{"compound": "Na(CH4ON2)Cl·H2O", "space_group": "C2", "method": "r2SCAN+rVV10", "CBM effective mass [m_e]": 0.58}
{"compound": "Al2TiO5", "space_group": "Cmc21", "method": "r2SCAN", "CBM effective mass [m_e]": 3.60}
{"compound": "KB₅O₇(OH)₂", "space_group": "#14", "method": "r2SCAN", "CBM effective mass [m_e]": 0.59}
{"compound": "Mg₆MnFeO₈", "space_group": "#123", "method": "r2SCAN+U", "CBM effective mass [m_e]": 0.36}
{"compound": "InMo₂O₇F", "space_group": "#13", "method": "r2SCAN", "CBM effective mass [m_e]": 0.95}
{"compound": "RbTlF₄", "space_group": "#57", "method": "r2SCAN", "CBM effective mass [m_e]": 0.76}
{"compound": "BaLaCuTe₂S", "space_group": "#63", "method": "r2SCAN+rVV10", "CBM effective mass [m_e]": 0.51}
{"compound": "NaLaIn₂Cl₆", "space_group": "#146", "method": "r2SCAN+rVV10", "CBM effective mass [m_e]": 8.70}
{"compound": "NaBaUN₃", "space_group": "#15", "method": "r2SCAN", "CBM effective mass [m_e]": 3.50}
{"compound": "CoGaRhO₄", "space_group": "#91", "method": "r2SCAN+U", "CBM effective mass [m_e]": 1.30}
{"compound": "Zn3TeO6", "space_group": "R-3", "method": "r2SCAN", "CBM effective mass [m_e]": 0.28}
{"compound": "PdSe₂S₄Cl₂", "space_group": "#2", "method": "r2SCAN+rVV10", "CBM effective mass [m_e]": 1.80}
{"compound": "Ca₃Y₂UAs₆", "space_group": "#12", "method": "r2SCAN+rVV10", "CBM effective mass [m_e]": 16.00}
{"compound": "Cu2NiV3(PO4)6", "space_group": "P1", "method": "r2SCAN+U", "CBM effective mass [m_e]": 6.00}
{"compound": "AgHg₂InTe₄", "space_group": "#121", "method": "HSE06 with spin–orbit coupling", "CBM effective mass [m_e]": 0.04}
{"compound": "CsCdHfF₇", "space_group": "#63", "method": "r2SCAN", "CBM effective mass [m_e]": 0.59}
{"compound": "C8H8N2Se", "space_group": "P21/c", "method": "r2SCAN+rVV10", "CBM effective mass [m_e]": 6.20}
{"compound": "NpIBrF", "space_group": "R3m", "method": "r2SCAN+rVV10", "CBM effective mass [m_e]": 47.00}
{"compound": "Na₂Sr₃PuO₆", "space_group": "#12", "method": "r2SCAN", "CBM effective mass [m_e]": 17.00}
{"compound": "Fr₂AgBiCl₆", "space_group": "#225", "method": "r2SCAN+rVV10", "CBM effective mass [m_e]": 0.39}
{"compound": "K₂Cu(CO₃)₂", "space_group": "#43", "method": "r2SCAN", "CBM effective mass [m_e]": 15.00}
{"compound": "Ba₃Br₂F₄", "space_group": "#139", "method": "r2SCAN", "CBM effective mass [m_e]": 0.61}
{"compound": "C₁₃H₁₄BrNO₃S", "space_group": "#2", "method": "r2SCAN+rVV10", "CBM effective mass [m_e]": 3.80}
{"compound": "K2TeSe2", "space_group": "Cmc21", "method": "r2SCAN+rVV10", "CBM effective mass [m_e]": 0.46}
{"compound": "Ag₂AsHSe₄", "space_group": "#1", "method": "r2SCAN", "CBM effective mass [m_e]": 0.35}
{"compound": "Cs₃K₂AuSb₂", "space_group": "#166", "method": "r2SCAN+rVV10", "CBM effective mass [m_e]": 0.58}
{"compound": "gallium(II) bromide", "space_group": "#52", "method": "r2SCAN+rVV10", "CBM effective mass [m_e]": 0.68}
{"compound": "Cs2PdAt2Cl4", "space_group": "I4/mmm", "method": "r2SCAN+rVV10", "CBM effective mass [m_e]": 0.23}
{"compound": "LiAl(IO₃)₄", "space_group": "#2", "method": "r2SCAN+rVV10", "CBM effective mass [m_e]": 1.30}
{"compound": "niobium dioxide bromide", "space_group": "#62", "method": "r2SCAN+rVV10", "CBM effective mass [m_e]": 0.74}
{"compound": "Rb₂Ra₂O₃", "space_group": "#12", "method": "r2SCAN+rVV10", "CBM effective mass [m_e]": 0.43}
{"compound": "C8H6BrN", "space_group": "P-1", "method": "r2SCAN+rVV10", "CBM effective mass [m_e]": 3.50}